Simulation summary

| compound | symmetry | theory | net spin moment [Bohr magnetons per atom] |
|---|---|---|---|
| triclinic Ba₃NbO₆ | P1 | r²SCAN | 0.10 |
| tavorite-type Fe(SO₄)(OH) | - | r²SCAN+U | 0.00 |